Simulation summary

| Formula | Symmetry | System | Theory | Remark | Result |
|---|---|---|---|---|---|
| lithium hexafluorophosphate | R-3 | Sb_P, sublattice concentration 1/4 | PBEsol | - | calculated max. energy gap near EF 5.046 eV; calculated E_gap (HOMO-LUMO) 5.046 eV |
| Al3PAsSb | P3m1 | Si substituting for Al (next to 3 As and 1 Sb), 3.7% Si | r²SCAN | doubtful | calculated max. energy gap near EF 0.389 eV |